Computed values

We ran the Bethe-Salpeter equation (on r2SCAN's bands, from G0W0's gap) on Li₂BeO₂ (P3̄m1, #164) (gap: G0W0) and found that its calculated first bright exciton energy (based on the G0W0 gap) is 7.67 eV. We ran the Bethe-Salpeter equation (on r2SCAN's bands, from G0W0's gap) on KP₂N₃F₂ (Pnc2, #30) (gap: G0W0) and found that its calculated first bright exciton energy (based on the G0W0 gap) is 6.75 eV. When Ga₂BAs₂O₈(AsO₄) (C2, #5) (gap: G0W0) is calculated with the Bethe-Salpeter equation (on r2SCAN's bands, from G0W0's gap), the calculated first bright exciton energy (based on the G0W0 gap) is 6.62 eV. We ran the Bethe-Salpeter equation (on r2SCAN's bands, from G0W0's gap) on Mg3(BO3)2 (Pnnm) (gap: G0W0) and found that its calculated first bright exciton energy (based on the G0W0 gap) is 7.95 eV. When Na₂SnO₂ (P2₁2₁2₁, #19) (gap: G0W0) is calculated with the Bethe-Salpeter equation (on r2SCAN's bands, from G0W0's gap), the calculated first bright exciton energy (based on the G0W0 gap) is 3.49 eV. When S₄O₁₁ (P1, #1) (gap: G0W0) is calculated with the Bethe-Salpeter equation (on r2SCAN's bands, from G0W0's gap), the calculated first bright exciton energy (based on the G0W0 gap) is 5.65 eV. We ran the Bethe-Salpeter equation (on r2SCAN's bands, from G0W0's gap) on BeP2O4F4 (C2/c) and found that its calculated first bright exciton energy (based on the G0W0 gap) is 9.00 eV. We ran the Bethe-Salpeter equation (on r2SCAN's bands, from G0W0's gap) on KCdGeF₇ (C2, #5) (gap: G0W0) and found that its calculated first bright exciton energy (based on the G0W0 gap) is 6.82 eV. We ran the Bethe-Salpeter equation (on r2SCAN's bands, from G0W0's gap) on NaInSi2O6 (C2/c) (gap: G0W0) and found that its calculated first bright exciton energy (based on the G0W0 gap) is 6.53 eV. When alpha-CsCl (gap: G0W0) is calculated with the Bethe-Salpeter equation (on r2SCAN's bands, from G0W0's gap), the calculated first bright exciton energy (based on the G0W0 gap) is 7.58 eV. When GaHf₂NbO₈ (I4̄, #82) (gap: G0W0) is calculated with the Bethe-Salpeter equation (on r2SCAN's bands, from G0W0's gap), the calculated first bright exciton energy (based on the G0W0 gap) is 4.51 eV. We ran the Bethe-Salpeter equation (on r2SCAN's bands, from G0W0's gap) on cubic BaTiO₃ (gap: G0W0) and found that its calculated first bright exciton energy (based on the G0W0 gap) is 3.30 eV.